Calculated properties

Compound; Space group; Case; Theory; max. principal RI (λ = 1310 nm)
CuBTe2; I-42d; -; r2SCAN with the gap of HSE06, with independent particles; 3.29
YLaSb2Se6; P21/c; gap: HSE06, wavelength: 1310, height: 262; r2SCAN with the gap of HSE06, with independent particles; 3.36
YSb3S6; Pmn21; gap: HSE06, wavelength: 1310, height: 262; r2SCAN with the gap of HSE06, with independent particles; 3.42
Al5GaInSb6As; P1; -; r2SCAN with the gap of HSE06, with independent particles; 3.38
MgAs2Se4; C2/m; -; r2SCAN with the gap of HSE06, with independent particles; 3.45
MgGeSe2; R-3m; -; r2SCAN with the gap of HSE06, with independent particles; 3.52
Re6Cu3LiTe3Se6S2; R-3c; -; r2SCAN with the gap of HSE06, with independent particles; 3.31
Cu3YS3; R-3; -; r2SCAN with the gap of HSE06, with independent particles; 2.96
IrScS3; R-3; -; r2SCAN with the gap of HSE06, with independent particles; 3.47
MgSb2Se4; Pnma; -; r2SCAN with the gap of HSE06, with independent particles; 3.70